Formula	Symmetry	System	Functional	Result
2H-niobium(IV) sulfide	-	niobium-site calcium (CaNb), site fraction 1/8	GFN1-xTB (tight binding)	DOS within ~0.4 eV of E_F 0.881 states/eV per atom
Sn3Si5C3Ge5	Pm	Bi substituting for Ge (site 1 of 5), 1 in 10	BEEF-vdW	DOS within ~0.4 eV of E_F 0.151 states/eV per atom
As1 S3 Sc4	I4/mmm, No. 139	neutral sulfur vacancy (VS) (site 1 of 2), 32 atoms/cell	r²SCAN+rVV10	DOS within ~0.4 eV of E_F 0.488 states/eV per atom
romarchite (tin(II) oxide)	-	tin-site manganese (MnSn), site fraction 1/16	LDA	DOS within ~0.4 eV of E_F 0.077 states/eV per atom; spin polarization ratio near the Fermi energy 33.96 %; total magnetic moment per cell 4.997 Bohr magnetons; highest spin moment of any atom 4.223 Bohr magnetons
C2 Ge1 Si2 Sn1	P63mc, No. 186	tin-site arsenic (AsSn), site fraction 1/8	GGA-PBEsol	DOS within ~0.4 eV of E_F 0.190 states/eV per atom
D019 Ti3In	-	indium-site tantalum (TaIn), site fraction 1/6	GGA-PBEsol	DOS within ~0.4 eV of E_F 1.223 states/eV per atom
Cu1 Ge2 Zr1	P4/nmm, No. 129	copper-site nickel (NiCu), site fraction 1/8	r²SCAN	DOS within ~0.4 eV of E_F 0.407 states/eV per atom
Ba1 O6 Ti4	P4/mmm, No. 123	neutral oxygen vacancy (VO) (4-fold site), 33 atoms/cell	r²SCAN	DOS within ~0.4 eV of E_F 0.516 states/eV per atom
Ca3 Rh1 Sr1	R-3m, No. 166	calcium-site zirconium (ZrCa), site fraction 1/21	GGA-PBEsol	DOS within ~0.4 eV of E_F 0.760 states/eV per atom
hexagonal tantalum disilicide	-	tantalum-site gold (AuTa), doped with 5.56% gold	rev-vdW-DF2	DOS within ~0.4 eV of E_F 0.305 states/eV per atom
Al3 Mo4	I4/mmm, No. 139	molybdenum-site iron (FeMo) (next to 6 Al and 8 Mo), site fraction 1/20	GGA-PBEsol	DOS within ~0.4 eV of E_F 0.571 states/eV per atom
N5 V2 W3	Cm, No. 8	neutral nitrogen vacancy (Vac_N) (site 4 of 5), 30 atoms/cell	HSEsol	DOS within ~0.4 eV of E_F 0.279 states/eV per atom